Calculated properties

compound	symmetry	system	functional	dilatation ΔV/V [%]
NbTaSi3C5	P3m1	at 1.5 GPa	r2SCAN meta-GGA	-0.714